Calculated properties

orthorhombic Mn3CuAl4 in Pmmm, (112) surface plane / r2SCAN (remark: on (112), next to Al and Mn) / barrier to splitting adsorbed N2 in r2SCAN: 1.37 eV / barrier to splitting gaseous N2 in r2SCAN: 1.12 eV / energy of N2's fragments side by side in r2SCAN: -1.05 eV / transition-state energy for splitting N2 in r2SCAN: 1.119 eV
orthorhombic scandium monogermanide (ScGe) in Cmcm, (010) surface plane / r2SCAN+rVV10 / surface energy: 1.26 J/m²